Q: What does r2SCAN give for GaVMo3S8 (R3m)?
A: The G is 50.4 GPa, the modulus of elasticity is 128 GPa, the Poisson's ratio is 0.27, the density is 4.74 g/cm3, the modulus of hydrostatic compression is 92.9 GPa and the universal anisotropy is 0.10.